First-principles data

compound & case & functional & remark & ¹¹⁵In nuclear quadrupole coupling constant (C_Q) [MHz] \\
\hline
amorphous InGaZnO4 quenched at 3 K/ps & In atom (bonded to 6 O at 2.01 to 2.29 Å), defect-free, melt-quenched sample 8 & HSE06 on r2SCAN geometries & such values missed their lab check, which had only other elements; a learned potential made the glass & -322 \\